DFT results

We ran RS-DDH on HfZrCl4Br4 (space group P2) and found that its theoretical E_g is 5.03 eV.